Computed values

formula, symmetry, functional, remark, result
monoclinic Pb4AsI5, C2/m, DFT (PBEsol), -, volume 38 Å³ per atom
cubic CoNi, Pm-3m, HISS, without LO-TO splitting, highest zone-center phonon frequency 260 cm⁻¹
tetragonal TiNbAgAl5, P4/mmm, r2SCAN+rVV10, -, formation energy -0.2 eV per atom
tetragonal NbTi2InB, P4/mmm, DFT (r2SCAN), -, theoretical band gap 0.0 eV
L12 Mn3Ge, Pm-3m, hybrid DFT (HSE06), doubtful, volume 17 Å³ per atom
cubic NaBaAs, F-43m, DFT (PBEsol), without LO-TO splitting, highest zone-center phonon frequency 141 cm⁻¹
NiAu2, I4/mmm, BEEF-vdW, -, lowest optical phonon at the zone centre (negative if imaginary) 80.27 cm⁻¹
monoclinic CdSn2I6, C2/m, r2SCAN+rVV10, -, shortest distance from Cd to its first shell of neighbours 3.005 Å; longest distance from Cd to its first shell of neighbours 3.034 Å